Compound, Space group, Functional, "Electrons per atom (filled shells, Cs 5p)", "Band centre from the valence band top (filled shells, Cs 5p) [eV]", "Electrons per atom (filled shells, Pb 6s)", "Band centre from the valence band top (filled shells, Pb 6s) [eV]", "Electrons per atom (filled shells, Pb 6p)", "Band centre from the valence band top (filled shells, Pb 6p) [eV]"
Cs2Pb(SeO3)2, R-3m, r2SCAN, 6.0, -7.12, 1.9, -5.62, 0.9, -3.56